{"compound": "Ca2WTeO8", "space_group": "I-4", "system": "-3% biaxial strain in the (100) plane", "method": "MACE-MPA-0 (machine-learned potential)", "volume [Å³/atom]": 13}
{"compound": "AgSbSn₂O₆", "space_group": "R3, rhombohedral", "method": "TPSS", "remark": "doubtful: it includes the strain energy of another functional's geometry", "formation energy [eV/atom]": -1.3}